Relaxed structures from a DFT study of Si on Ga's site next to Zn on Ga's site in InGaAs2 (P-4m2); In and Ga in alternate (001) planes (the real alloy is mostly random)

They can include metastable forms, forms that only their symmetry keeps from distorting, and reference structures, such as a clean host or a free molecule. Many lattices were held, and may come from another functional. Learned potentials proposed many of the starting structures, and made any amorphous part.

A supercell with the defect (108 As, 52 Ga, 54 In, 1 Si and 1 Zn atoms), relaxed in r2SCAN:
216
Lattice="12.459 -12.459 0 12.459 12.459 0 0 0 17.7673" pbc="T T T"
In 8.307 -8.302 0.003
In 16.575 -8.317 0.018
In 4.153 -4.151 0
In 16.612 -4.152 0
In 8.306 -4.138 0.008
In 4.117 0.015 0.019
In 8.322 0.032 0.021
In 12.458 0.005 -0.001
In 16.611 0.001 0.001
In 20.766 -0.001 0.003
In 8.323 4.124 0.019
In 12.458 4.151 -0.001
In 16.611 4.155 0.001
In 8.307 8.295 0.007
As 12.502 -10.382 1.637
As 8.304 -6.226 1.607
As 12.451 -6.223 1.605
As 16.627 -6.229 1.608
As 4.168 -2.074 1.608
As 8.301 -2.067 1.611
As 12.457 -2.074 1.611
As 16.612 -2.076 1.609
As 20.763 -2.077 1.606
As 8.283 2.08 1.627
As 12.469 2.078 1.61
As 16.625 2.078 1.609
As 20.788 2.078 1.608
As 8.302 6.224 1.609
As 12.458 6.23 1.61
As 16.613 6.232 1.609
As 12.451 10.378 1.603
As 4.071 2.078 1.667
Si 14.526 -10.386 2.933
Ga 14.542 -6.249 2.923
Ga 2.082 -2.064 2.922
Ga 10.365 2.073 2.929
Ga 10.374 -6.223 2.962
Ga 6.239 -2.084 2.995
Ga 10.375 -2.071 2.962
Ga 14.535 -2.094 2.959
Ga 18.688 -2.072 2.964
Zn 6.222 2.067 2.997
Ga 14.544 2.073 2.959
Ga 18.702 2.073 2.964
Ga 22.841 2.074 2.998
Ga 6.239 6.229 2.994
Ga 10.375 6.217 2.961
Ga 14.535 6.241 2.959
Ga 18.688 6.217 2.964
Ga 10.374 10.37 2.961
As 14.54 -8.384 4.278
As 10.376 -8.3 4.322
As 6.231 -4.176 4.318
As 10.381 -4.152 4.317
As 14.536 -4.187 4.314
As 18.69 -4.137 4.317
As 6.235 -0.015 4.3
As 10.376 0.005 4.312
As 14.535 -0.011 4.314
As 18.689 0.002 4.316
As 22.836 -0.011 4.321
As 2.081 0.073 4.278
As 10.376 4.143 4.312
As 18.689 4.144 4.316
As 6.235 4.159 4.297
As 14.535 4.159 4.314
As 10.381 8.299 4.315
As 14.536 8.336 4.314
In 12.451 -12.432 5.919
In 12.452 -8.329 5.92
In 12.459 -4.152 5.92
In 16.615 -4.155 5.921
In 4.156 -4.148 5.922
In 8.304 -4.149 5.926
In 4.2 0.013 5.907
In 8.285 -0.014 5.91
In 12.449 0.002 5.914
In 16.608 0 5.923
In 20.756 0 5.932
In 4.2 4.143 5.906
In 8.285 4.168 5.909
In 12.449 4.154 5.914
In 16.608 4.155 5.923
In 20.755 4.156 5.933
In 8.305 8.305 5.925
In 12.458 8.308 5.919
As 12.46 -10.381 7.546
As 8.307 -6.226 7.533
As 12.469 -6.239 7.517
As 16.597 -6.238 7.52
As 4.138 -2.065 7.52
As 8.311 -2.077 7.536
As 12.459 -2.075 7.528
As 16.611 -2.078 7.529
As 20.766 -2.077 7.532
As 4.157 2.078 7.529
As 8.306 2.077 7.511
As 12.457 2.078 7.527
As 16.61 2.078 7.53
As 20.764 2.078 7.535
As 8.311 6.232 7.534
As 12.459 6.232 7.528
As 16.611 6.233 7.53
As 12.469 10.395 7.515
Ga 10.387 -6.24 8.877
Ga 14.537 -6.233 8.885
Ga 2.077 -2.079 8.884
Ga 6.226 -2.074 8.874
Ga 10.383 -2.084 8.887
Ga 14.535 -2.08 8.882
Ga 18.687 -2.083 8.885
Ga 2.089 2.073 8.888
Ga 6.241 2.073 8.877
Ga 10.374 2.073 8.873
Ga 14.531 2.073 8.881
Ga 18.684 2.073 8.886
Ga 22.835 2.073 8.893
Ga 6.227 6.22 8.873
Ga 10.383 6.23 8.886
Ga 14.534 6.226 8.882
Ga 18.687 6.228 8.885
Ga 10.387 10.386 8.876
As 10.382 -8.308 10.24
As 14.538 -8.308 10.24
As 6.228 -4.151 10.235
As 10.384 -4.163 10.237
As 14.536 -4.157 10.238
As 18.688 -4.161 10.234
As 2.08 -0.003 10.239
As 6.232 -0.001 10.236
As 10.38 -0.002 10.236
As 14.535 -0.003 10.236
As 18.688 -0.004 10.239
As 22.841 -0.003 10.24
As 6.232 4.148 10.235
As 10.38 4.15 10.236
As 14.534 4.15 10.236
As 18.688 4.151 10.239
As 10.384 8.31 10.235
As 14.536 8.304 10.237
In 8.305 -8.302 11.849
In 12.461 -8.304 11.843
In 16.614 -4.153 11.845
In 4.155 -4.15 11.845
In 8.305 -4.147 11.848
In 12.459 -4.149 11.843
In 0.002 0 11.843
In 4.158 0.003 11.845
In 8.306 0.004 11.849
In 12.457 0.004 11.842
In 16.61 0.001 11.845
In 20.764 -0.001 11.848
In 4.158 4.154 11.845
In 8.306 4.152 11.848
In 12.456 4.152 11.842
In 16.61 4.154 11.845
In 8.305 8.303 11.848
In 12.458 8.305 11.842
As 12.457 -10.381 13.448
As 12.457 -6.226 13.45
As 12.46 -2.075 13.45
As 12.46 6.23 13.449
As 12.457 10.382 13.449
As 8.31 -6.227 13.458
As 16.615 -6.229 13.454
As 4.156 -2.073 13.454
As 8.299 -2.07 13.461
As 16.614 -2.076 13.453
As 20.769 -2.076 13.458
As 4.158 2.078 13.454
As 8.301 2.078 13.461
As 12.459 2.078 13.452
As 16.614 2.078 13.453
As 20.767 2.078 13.456
As 8.298 6.226 13.46
As 16.614 6.232 13.453
Ga 10.386 -10.386 14.806
Ga 6.231 -6.229 14.809
Ga 10.389 -6.234 14.814
Ga 14.534 -6.223 14.795
Ga 6.222 -2.065 14.827
Ga 10.384 -2.078 14.804
Ga 14.536 -2.077 14.804
Ga 18.69 -2.084 14.809
Ga 2.076 2.072 14.792
Ga 6.226 2.073 14.825
Ga 10.384 2.073 14.809
Ga 14.535 2.073 14.805
Ga 18.689 2.073 14.808
Ga 6.223 6.211 14.826
Ga 10.384 6.224 14.802
Ga 14.536 6.223 14.803
Ga 10.389 10.38 14.813
Ga 14.534 10.369 14.794
As 14.536 -8.304 16.138
As 2.078 -0.009 16.139
As 10.391 -8.318 16.173
As 6.231 -4.152 16.164
As 10.38 -4.155 16.161
As 14.537 -4.153 16.158
As 18.69 -4.159 16.164
As 6.221 0.011 16.197
As 10.382 -0.008 16.157
As 14.537 -0.002 16.16
As 18.691 -0.003 16.163
As 22.85 0.007 16.173
As 6.22 4.137 16.197
As 14.537 4.15 16.159
As 10.383 4.156 16.156
As 18.691 4.151 16.163
As 10.38 8.303 16.16
As 14.537 8.301 16.157
In 12.485 -8.288 17.761
In 12.459 -4.139 17.761
In 0.026 -0.016 17.761
In 12.459 8.295 17.76
